HSE06 run on beta-silicon nitride, Hf-C pair (HfSi–CSi), charge -1, spin 1/2, about Cs symmetry, nucleus: N with 3 Si at 1.73 to 1.75 Å, 3.84 Å from the atom with the most spin, mean of 2 alike finished: ¹⁴N Fermi contact hyperfine constant = 6.53 MHz, dipolar hyperfine coupling T of ¹⁴N (A∥ = A_iso + 2T) = 0.40 MHz, ¹⁴N nuclear quadrupole coupling constant = -2.36 MHz, η_Q = 0.17, N↑ − N↓ in the atom's Voronoi cell = 0.010 electrons, site-projected net spin of s character (PAW sphere) = 0.002 electrons
r²SCAN+rVV10 run on hydroxylated (101) face of α-cristobalite SiO2 with 4.9 OH nm⁻² present as single silanols, band of the O-H stretch of hydrogen-bonded OH bonded to Si (one mode per cell) at the reacting site after the step O-HfCl2(OH)* + H2O → O-HfCl(OH)2* + HCl (earlier: HfCl4 binds at O-H and loses Cl as HCl, then H2O replaces the grafted group's Cl with OH, releasing HCl), 1.6 nm² per periodic cell (remark: not checked against measurements; the product may have lower forms) finished: IR intensity per cell with the field normal to the surface = 280 km/mol
detailed balance with unit sticking on optB88-vdW//rev-vdW-DF2 run on Al(acac)(CH3)2/Rh(100), acac: acetylacetonate (remark: the same calculation in rev-vdW-DF2 missed its lab check on binding energies) finished: desorption rate constant at 200 °C, log10(k/s⁻¹) = -5.3, desorption rate constant at 300 °C, log10(k/s⁻¹) = -0.8, desorption rate constant at 400 °C, log10(k/s⁻¹) = 2.4
r²SCAN on HSE06 geometries run on zinc-blende boron nitride, vacancy-C pair (VB–CB), charge +1, spin 3/2, about Cs symmetry, nucleus: B with 4 N at 1.53 to 1.58 Å, 1.53 Å from the atom with the most spin finished: ¹¹B quadrupolar coupling constant C_Q = 0.31 MHz, N↑ − N↓ in the atom's Voronoi cell = -0.007 electrons
r2SCAN run on non-crystalline In-Ga oxide of metal composition In:Ga = 2:1, 108 O atoms, non-defective cell, melt-quench realization 8 (remark: not checked against measurements; a learned potential made the glass) finished: mean initial-state O 1s core-level shift (CLS) of the 22 sites with 2 In and 1 Ga nearest neighbours, relative to the mean binding energy of all O sites = -0.23 eV, mean initial-state O 1s core-level shift (CLS) of the 15 sites with 2 In and 2 Ga nearest neighbours, relative to the mean binding energy of all O sites = 0.32 eV, site-averaged O 1s binding energy shift ΔE_B neglecting final-state effects for the 9 atoms with a first coordination shell of 3 In, relative to the overall O average = -0.37 eV, mean initial-state O 1s core-level shift (CLS) of the 31 sites with 3 In and 1 Ga nearest neighbours, relative to the mean binding energy of all O sites = 0.12 eV, site-averaged O 1s binding energy shift ΔE_B neglecting final-state effects for the 17 atoms with a first coordination shell of 4 In, relative to the overall O average = -0.01 eV, mean initial-state O 1s core-level shift (CLS) of the 11 sites with 1 In and 2 Ga nearest neighbours, relative to the mean binding energy of all O sites = -0.07 eV
HSE06 ΔSCF on r²SCAN geometries run on zinc-blende Si0.5Ge0.5 (F-43m, cubic), Nb substituting for Si (NbSi), an ordered alloy, charge +1, atom: Ge with 3 Si at 2.47 Å and 1 Nb at 2.82 Å, 2.8 Å from the defect (remark: such values missed their lab check; one k-point can split like atoms by about 0.3 eV) finished: binding-energy shift of the Ge 2p photoemission peak from its position in the defect-free material = 0.12 eV
PBEsol run on diffusion of oxygen along the Σ3 (112)[1-10] symmetrical tilt grain boundary in face-centered cubic iridium (remark: the same calculation in r2SCAN missed its lab check) finished: solute segregation energy from the preferred site in bulk iridium (negative for binding) = -0.87 eV
r²SCAN with HSE06 band edges run on ordered AlSb0.125As0.875 (F-43m, cubic), Ag substituting for Al (AgAl), ordered alloy, 16e site, 4 As neighbours at a mean 2.48 Å (remark: a further charge may be stable) finished: most positive stable charge = 0.00 e, minimum stable charge q_min = -2 e